formula & symmetry & system & theory & surface energy [J m⁻²] \\
\hline
monoclinic NbTe$_{2}$ & - & (40$\bar{1}$) slab, Te termination above Te, Te, Nb and Nb & r²SCAN+rVV10 & 0.42 \\
tetragonal VO$_{2}$ & I4/m & (110) slab, O termination above V & r²SCAN+U & 0.62 \\
PaPt5 & F-43m & (110) surface, ending in half a plane of Pt over PaPt3 & r2SCAN & 1.85 \\
DyPd2Si2 (101) & I4/mmm, #139 & terminated by half a layer of Dy, with Pd beneath & r2SCAN & 1.67 \\
orthorhombic Au$_{2}$Mg & Cmcm & (131) slab, Au2Mg termination above Au2Mg & r2SCAN & 0.91 \\
monoclinic Ti$_{4}$CN$_{3}$ & P2/c & (121) slab, Ti$_{4}$CN$_{3}$ termination above Ti$_{4}$CN$_{3}$ & r2SCAN & 1.61 \\
hexagonal ZrP & P63/mmc & (10-10) surface, ending in P (out of Zr2P) over 2 Zr (out of Zr2P) and 2 P & r2SCAN & 1.37 \\
orthorhombic SnTi$_{3}$ & - & (001) slab, SnTi3 termination above SnTi3 & r2SCAN & 1.61 \\
Tm2Al3Si2 & C2/m & (001) surface, ending in Si over Tm & r2SCAN & 1.31 \\
cubic TaFeBa$_{2}$O$_{6}$ & Fm$\bar{3}$m & (100) slab, half a plane of Ba$_{2}$O$_{2}$ termination above FeTaO$_{4}$ & r²SCAN+U & 1.28 \\
orthorhombic perovskite RuSrO$_{3}$ & - & (100) slab, 2 O termination above Sr & r2SCAN & 1.34 \\
orthorhombic AlZn$_{2}$La & Cmcm & (110) slab, 2 Zn termination above Al & r2SCAN & 1.32 \\
NiMn(SeO4)2 & P-3m1 & (10-11) surface, ending in half a plane of Ni over 2 O & r²SCAN+U & 0.27 \\
monoclinic ZrCu$_{2}$Te$_{2}$Se & C2/m & (100) slab, Cu termination above TeSe & r2SCAN & 0.23 \\
LaMoO4 & Cmcm & (100) surface, ending in LaMoO4 over LaMoO4 & r²SCAN+U & 0.74 \\
monoclinic C$_{2}$H$_{10}$CdCl$_{4}$N$_{2}$ & P2$_{1}$/c & (001) slab, HCl termination above H & r²SCAN+rVV10 & 0.28 \\
hexagonal In$_{3}$Au$_{2}$AgY$_{3}$ & P$\bar{6}$2m & (10$\bar{1}$0) slab, half a plane of YAgIn termination above In & r2SCAN & 1.27 \\
fergusonite NbTbO$_{4}$ & - & (110) slab, TbO termination above O & r2SCAN & 1.27 \\
epsilon-Ag3Sn & Pmmn & (010) surface, ending in half a plane of Ag over AgSn & r2SCAN & 0.80 \\
Cu2TiS4 & Imma & (011) surface, ending in half a plane of CuTi2 over 3 S & r2SCAN & 0.49 \\
triclinic V$_{6}$Fe$_{4}$Mn$_{3}$O$_{24}$ & P$\bar{1}$ & (01$\bar{1}$) slab, O termination above half a plane of Mn$_{2}$O$_{2}$ and VO$_{2}$ & r²SCAN+U & 0.78 \\
ThGeSe & I4/mmm & (103) surface, ending in half a plane of Ge over Se & r2SCAN & 1.14 \\
tetragonal ZnBa$_{2}$ & I4/mmm & (103) slab, Ba termination above Zn & r²SCAN+rVV10 & 0.52 \\
BaGa2B2O7 & Cmcm & (110) surface, ending in O over GaO2 & r2SCAN & 0.91 \\
Ba3SrF8 & I4/mmm & (102) surface, ending in Ba3SrF8 over Ba3SrF8 & r2SCAN & 0.52 \\
tetragonal Bi$_{2}$O$_{2}$S & I4/mmm & (103) slab, O termination above Bi & r2SCAN & 0.46 \\
triclinic C$_{22}$H$_{34}$Co$_{2}$N$_{2}$O$_{20}$ & P$\bar{1}$ & (100) slab, O (out of CO) termination above half a plane of H, CO, O, half a plane of H, H, C (out of CO) and C & r²SCAN+rVV10 & 0.34 \\
orthorhombic BiMgSr$_{2}$Sb & Cmc2$_{1}$ & (100) slab, BiMgSr2Sb termination above BiMgSr2Sb & r²SCAN+rVV10 & 0.88 \\
tetragonal TiAlN$_{2}$ & P4/mmm & (100) slab, half a plane of TiN termination above AlN & r2SCAN & 2.48 \\
K2IrF6 & P-3m1 & (10-10) surface, ending in KF over 2 F & r2SCAN & 0.24 \\
Sc2Se2S & C2/m & (010) surface, ending in ScSe2 over Sc2S2 & r2SCAN & 0.47 \\
trigonal MnCaTeO$_{6}$ & P312 & (11$\bar{2}$1) slab, half a plane of O termination above half a plane of CaO$_{2}$, half a plane of O and MnTe & r²SCAN+U & 1.42 \\